{"compound": "LaMnAl₃", "space_group": "Pm3̄m", "system": "neutral point defect Al(La), 40 atoms per supercell, pure elements as reference", "method": "r2SCAN meta-GGA", "defect formation enthalpy ΔHf [eV]": 3.70}
{"compound": "Ga₅AlAs₃Sb₃", "space_group": "Cm", "system": "neutral point defect Fᵢ, 36 atoms per supercell, pure elements as reference", "method": "OFR2", "remark": "doubtful: it includes the strain energy of another functional's geometry", "defect formation enthalpy ΔHf [eV]": -2.52}
{"compound": "La5Pd2Au", "space_group": "I4/mcm", "system": "neutral Au vacancy, 32-atom cell, from the pure elements", "method": "r2SCAN+SOC", "remark": "doubtful: it includes the strain energy of another functional's geometry", "defect formation enthalpy ΔHf [eV]": 2.44}
{"compound": "NiSn₂", "space_group": "Fm3̄m", "system": "neutral point defect Sn(Ni), 24-atom host supercell, Sn-rich regime", "method": "optB88-vdW", "remark": "doubtful", "defect formation enthalpy ΔHf [eV]": 2.03}
{"compound": "Si₁₁C", "space_group": "P4̄m2", "system": "neutral point defect Cuᵢ, 48-atom host supercell, Si-rich regime", "method": "DFT-LDA", "remark": "doubtful: it includes the strain energy of another functional's geometry", "defect formation enthalpy ΔHf [eV]": 1.43}
{"compound": "RhPd₃", "space_group": "Pm3̄m", "system": "neutral point defect V(Pd), 32-atom host supercell, Rh-rich regime", "method": "BEEF-vdW", "defect formation enthalpy ΔHf [eV]": 1.41}
{"compound": "In₇P₂As₂Sb₃", "space_group": "P1", "system": "neutral point defect V(As) (site 1 of 2), 28 atoms per supercell, pure elements as reference", "method": "HSE06 hybrid DFT", "remark": "doubtful: it includes the strain energy of another functional's geometry", "defect formation enthalpy ΔHf [eV]": 3.00}
{"compound": "Ba₃AlSn₂O₉", "space_group": "P3̄m1", "system": "neutral point defect V(Ba) (site 1 of 2), 30 atoms per supercell, pure elements as reference", "method": "DFT (PBEsol)", "defect formation enthalpy ΔHf [eV]": 9.52}
{"compound": "InGaAl₄As₆", "space_group": "Cm", "system": "neutral point defect V(As) (site 1 of 6), 36 atoms per supercell, pure elements as reference", "method": "vdW-DF-C09", "remark": "doubtful: it includes the strain energy of another functional's geometry", "defect formation enthalpy ΔHf [eV]": 3.65}
{"compound": "Mo3Si4", "space_group": "I4/mmm", "system": "neutral Mo vacancy (10-fold site), 35-atom cell, Si-rich", "method": "r2SCAN+SOC", "remark": "doubtful: it includes the strain energy of another functional's geometry", "defect formation enthalpy ΔHf [eV]": 3.31}
{"compound": "Ca5Al4", "space_group": "C2/m", "system": "neutral Ca vacancy (7-fold site), 36-atom cell, Al-rich", "method": "DFT (PBEsol)", "defect formation enthalpy ΔHf [eV]": 2.18}
{"compound": "La₂Ru₂Al", "space_group": "Immm", "system": "neutral point defect V(Ru), 35 atoms per supercell, pure elements as reference", "method": "DFT (PBEsol)", "defect formation enthalpy ΔHf [eV]": 0.79}
{"compound": "RbHg₂F₅", "space_group": "Immm", "system": "neutral point defect V(Hg), 32 atoms per supercell, pure elements as reference", "method": "r2SCAN meta-GGA", "defect formation enthalpy ΔHf [eV]": 4.87}
{"compound": "Lu₄Zr₃O₁₂", "space_group": "P1̄", "system": "neutral point defect Zr(Lu) (site 1 of 2), 38 atoms per supercell, pure elements as reference", "method": "r2SCAN+D3(BJ)-ATM", "remark": "doubtful: it includes the strain energy of another functional's geometry", "defect formation enthalpy ΔHf [eV]": 2.10}
{"compound": "PdSnS", "space_group": "P2₁3", "system": "neutral point defect V(Sn), 24 atoms per supercell, pure elements as reference", "method": "DFT (PBEsol)", "defect formation enthalpy ΔHf [eV]": 3.02}
{"compound": "Ba₂FeTaO₆ (barium iron tantalate)", "space_group": "Fm3̄m", "system": "neutral point defect V(Ta), 40 atoms per supercell, pure elements as reference", "method": "DFT (PBEsol)", "remark": "not the ground state", "defect formation enthalpy ΔHf [eV]": 9.39}
{"compound": "Ba₃MgAg₂", "space_group": "P4/mmm", "system": "neutral point defect Ag(Mg), 24 atoms per supercell, pure elements as reference", "method": "DFT (PBEsol)", "remark": "doubtful", "defect formation enthalpy ΔHf [eV]": -0.06}
{"compound": "Ga₂AlTe₃", "space_group": "C2/m", "system": "neutral point defect V(Te) (next to 3 Ga), 36 atoms per supercell, pure elements as reference", "method": "r2SCAN+D3(BJ)", "defect formation enthalpy ΔHf [eV]": 2.77}
{"compound": "Mg₃Cd₂Zn₃O₈", "space_group": "P3m1", "system": "neutral point defect Zn(Mg) (site 3 of 3), 48 atoms per supercell, pure elements as reference", "method": "vdW-DF2", "remark": "doubtful: it includes the strain energy of another functional's geometry", "defect formation enthalpy ΔHf [eV]": 2.88}
{"compound": "CuGeAsSe", "space_group": "R3m", "system": "neutral point defect Cu(As), 28 atoms per supercell, pure elements as reference", "method": "DFT (PBEsol)", "defect formation enthalpy ΔHf [eV]": 1.06}
{"compound": "CuInGa₄O₈", "space_group": "F4̄3m", "system": "neutral point defect V(O) (next to 1 Cu and 3 Ga), 28 atoms per supercell, pure elements as reference", "method": "r2SCAN+rVV10", "remark": "doubtful: it includes the strain energy of another functional's geometry", "defect formation enthalpy ΔHf [eV]": 4.56}
{"compound": "V₆AuSi", "space_group": "Pm3̄", "system": "neutral point defect Si(Au), 32 atoms per supercell, pure elements as reference", "method": "DFT (PBEsol)", "defect formation enthalpy ΔHf [eV]": -2.11}
{"compound": "CaB₂N₄H₁₆", "space_group": "C2/m", "system": "neutral point defect B(N), 69 atoms per supercell, pure elements as reference", "method": "PET-OMat-S+D3(BJ) (machine-learned potential)", "defect formation enthalpy ΔHf [eV]": 0.42}
{"compound": "BaSrSiO₄", "space_group": "P2₁/m", "system": "neutral point defect V(Ba), 28 atoms per supercell, pure elements as reference", "method": "r2SCAN meta-GGA", "defect formation enthalpy ΔHf [eV]": 9.79}